DFT results

According to r²SCAN, Ga3 Pd1 Pt4 Y2 (space group P-4m2) has a Ga 4s PDOS per atom integrated over occupied states of 1.2, an occupied Ga 4s band centre relative to EF of -7.15 eV, a Ga 4p PDOS per atom integrated over occupied states of 2.3 and an occupied Ga 4p band centre relative to EF of -3.69 eV.

According to r2SCAN+rVV10, Ba2FeSe3 (space group Pnma) has a Ba 5p PDOS per atom integrated over occupied states of 6.0, a barium 5p band centre (filled states only, valence band top at zero) of -13.30 eV, a Fe 3d PDOS per atom integrated over occupied states of 6.4, an iron 3d band centre (filled states only, valence band top at zero) of -3.31 eV, a Se 4p PDOS per atom integrated over occupied states of 5.3 and a selenium 4p band centre (filled states only, valence band top at zero) of -2.72 eV.

According to r²SCAN, Cu2NiGe (space group I4/mmm) has a Ge 4p PDOS per atom integrated over occupied states of 3.2 and an occupied Ge 4p band centre relative to EF of -4.61 eV.

At the r2SCAN+rVV10 level, As1 Cl6 Fr2 Rb1 (space group Fm-3m) shows a Rb 4p PDOS per atom integrated over occupied states of 6.0, a rubidium 4p band centre (filled states only, valence band top at zero) of -9.30 eV, an As 4s PDOS per atom integrated over occupied states of 2.0, an arsenic 4s band centre (filled states only, valence band top at zero) of -8.92 eV, an As 4p PDOS per atom integrated over occupied states of 2.2 and a Cl 3p PDOS per atom integrated over occupied states of 5.6.

According to r²SCAN, O41 Sr7 Te12 V4 (space group P-1) has an O 2p PDOS per atom integrated over occupied states of 5.0 and an oxygen 2p band centre (filled states only, valence band top at zero) of -2.31 eV.

According to r²SCAN, Sr2Au2Sn (space group C2/c) has an Au 5d PDOS per atom integrated over occupied states of 9.8, an occupied Au 5d band centre relative to EF of -4.80 eV, a Sn 5s PDOS per atom integrated over occupied states of 1.7, an occupied Sn 5s band centre relative to EF of -7.33 eV, a Sn 5p PDOS per atom integrated over occupied states of 3.8 and an occupied Sn 5p band centre relative to EF of -2.22 eV.

According to r²SCAN, Au1 La3 Pd2 (space group R-3c) has a La 5d PDOS per atom integrated over occupied states of 2.0, an occupied La 5d band centre relative to EF of -2.12 eV, a La 4f PDOS per atom integrated over occupied states of 0.2, an occupied La 4f band centre relative to EF of -2.25 eV, a Pd 4d PDOS per atom integrated over occupied states of 9.2 and an occupied Pd 4d band centre relative to EF of -3.55 eV.

At the r²SCAN level, Os2 Si2 U1 (space group I4/mmm) shows a Si 3p PDOS per atom integrated over occupied states of 2.7 and an occupied Si 3p band centre relative to EF of -4.14 eV.